Calculated properties

Ag2In2SSe3 (space group C2) | r2SCAN | electron band mass 0.08 m_0
BaSr2Sc2O6(101) slab (space group I4/mmm), 4.0 Å thick film | PBEsol | E_surf 0.7 J/m^2
YGa2AlN4 (space group Pmm2), neutral aluminum on the yttrium site (Al_Y), relative to the pure elements, supercell of 32 atoms | r2SCAN+D3(BJ)-ATM | defect formation enthalpy ΔH_f 0.0 eV
InBP2 (space group P3m1), gallium incorporated on the indium sublattice (Ga_In) (site 1 of 2), 1 of 8 replaced | WC (remark: doubtful: it includes the strain energy of another functional's geometry) | energy of substitution -1.1 eV